| crystal | symmetry | system | method | remark | result |
|---|---|---|---|---|---|
| Pd2Ge | I4/mmm | substitutional Bi impurity at the Ge site (BiGe), 1 of 8 replaced | GGA-PBEsol | - | substitution energy E_sub 1.55 eV |
| scheelite-type calcium molybdate | - | substitutional Co impurity at the Ca site (CoCa), x_Co = 10% | GGA-PBEsol | - | net spin magnetisation per cell 3 μ_B; maximum site-projected spin moment 2.521 μ_B |
| MnFePd3Ni3 | P4mm | neutral antisite Pd on the Fe sublattice (PdFe), 32-atom cell, chemical potentials of the pure elements | MACE-MPA-0 (machine-learned potential) | - | defect formation energy 0.51 eV |
| CaZn2Al2 | - | thin film exposing the (100) face, around 8 Å in thickness | HSE | doubtful | mean density of states in a window of roughly ±0.2 eV centred on EF 0.370 states/eV per atom |
| Ni2CuAl4(010) surface | Amm2 | 6.9 Å thick film | r²SCAN | - | electron work function 4.15 eV |
| SnPSe3 | Pc | substitutional Ge impurity at the P site (GeP) (site 1 of 2), 1 of 8 replaced | HSE | doubtful: this method may have relaxed the cell to another structure than the given one | substitution energy E_sub 0.86 eV |
| Rb2CaBr4 | C2/m | (100) surface, 12.2 Å film | HSE | - | electron affinity 1.43 eV |
| Ti3C2Si | P63/mmc | Li substituting for Ti (6-fold site), 5.56% Li | r2SCAN-L | - | mean density of states in a window of roughly ±0.4 eV centred on EF 0.318 states/eV per atom |
| NbTi2C3 | P-3m1 | - | r²SCAN | - | mean density of states in a window of roughly ±0.4 eV centred on EF 0.256 states/eV per atom |
| Ba4PdAu | C2/c | - | r2SCAN+rVV10 | - | calculated VBM–CBM gap 0.00 eV |
| Sr2Zn3As2O2(100) surface | I4/mmm | 6.1 Å thick film | PET-OMat-S (machine-learned potential) | - | surface energy σ 0.77 J/m2 |
| alpha-copper(II) orthovanadate | P-1 | substitutional Co impurity at the vanadium site (Co_V), 1 of 4 replaced | r²SCAN | - | mean density of states in a window of roughly ±0.4 eV centred on EF 0.188 states/eV per atom; maximum site-projected spin moment 2.904 μ_B |
| ordered Bi2Se0.5S0.5 | P-3m1 | substitutional I impurity at the Se site (ISe), 1 of 6 replaced | r²SCAN | - | mean density of states in a window of roughly ±0.4 eV centred on EF 0.420 states/eV per atom |
| NbPt3Al2 | P4/mmm | - | r²SCAN | - | average volume per atom 14.9 Å³ per atom |
| Sc4ZrRh5 | P4/mmm | - | GGA-PBEsol | - | calculated VBM–CBM gap 0.00 eV |
| TaNb8 | I4/mmm | - | SevenNet-l3i5 (machine-learned potential) | - | lowest zone-center optical phonon frequency (negative if imaginary) 87.46 cm-1 |